Simulation summary

- face-centered cubic Ru (3 1 1), 13.5 Å film: PET-OMAD-S (machine-learned potential) surface energy 3.29 J/m²
- GeSiC (0 1 0) (#44), 6.9 Å film: PBEsol density of states within about 0.2 eV of the Fermi level 0.165 states/eV per atom
- rock-salt SnSe (Fm-3m), (001) surface, 6.0 Å film: r2SCAN surface energy 0.08 J/m²
- LiInO (#123), Co at the Li position (CoLi), 25% Co: PBEsol lattice constant a 2.891 Å, lattice constant c 4.810 Å, mean distance from the doped site to its 4 nearest neighbours 1.899 Å, change in volume per atom 1.431 %
- AgInS2 (Fdd2), neutral S vacancy, under -1% of biaxial strain in the (110) plane, 32-atom cell, from the pure elements: PET-MAD-S 1.6 (machine-learned potential) formation energy 1.87 eV
- CsI (#225): r2SCAN (remark: doubtful: it includes the strain energy of another functional's geometry) formation energy -1.91 eV per atom; vs experimental value: CsI (Pm-3m): formation enthalpy = -337 kJ/mol (298 K)
- NaBiSSe (R3m), (11-20) surface, 8.2 Å film: AM05 ionization energy 4.63 eV
- SnAgAu2 (#187): PBEsol formation energy 0.00 eV per atom
- NbTa2N3 (#155), neutral Ta vacancy (VTa), 24-atom cell, from the pure elements: rSCAN (remark: doubtful: it includes the strain energy of another functional's geometry) formation energy 3.76 eV
- FeB-type ZrGe: LDA computed band gap 0.00 eV; vs experimental value: band gap = 0 eV (metallic, no gap)
- wakefieldite (VYO4): PBE computed widest gap near the Fermi level 2.938 eV, computed gap between filled and empty levels 2.938 eV; vs experimental value: band gap = 3.5 eV
- ZnMgO2 (#65), neutral Zn vacancy (VZn), 32-atom cell, from the pure elements: r2SCAN (remark: doubtful: it includes the strain energy of another functional's geometry) formation energy 6.50 eV